monoclinic (P21/c) ZrO2 with Ag on 6.25% of the cation sites and compensating vacancies on 4.69% of the O sites, stress-free, one quasi-random Zr30Ag2O61 cell | r²SCAN+rVV10 | average Bader charge per Ag atom 0.63 e | average Bader charge per Zr atom 2.67 e | average Bader charge per O atom -1.34 e